Ca6Mg3Cu11AuGa9 (C222); r2SCAN meta-GGA; DOS near E_F (about ±0.4 eV): 0.442 states/eV per atom
La6GeP2Te3 (P-1); r2SCAN+SOC; DOS near E_F (about ±0.4 eV): 0.370 states/eV per atom
CoAg (P-3m1), Pd_{Ag} center, 1 in every 18 substituted; r2SCAN meta-GGA (remark: doubtful: the cells may differ in a second way, such as a distortion that only some of them made, so their differences needn't come from the stated change); DOS near E_F (about ±0.4 eV): 0.618 states/eV per atom; spin polarization around the Fermi energy: -58.27 %; M_tot per cell: 33.95 μB; largest atomic spin magnetic moment: 2.065 μB
Nb2IrSi2 (C2/m), Bi_{Si} center (next to 1 Ir, 7 Nb and 1 Si), 1 in every 12 substituted; r2SCAN meta-GGA; DOS near E_F (about ±0.4 eV): 0.458 states/eV per atom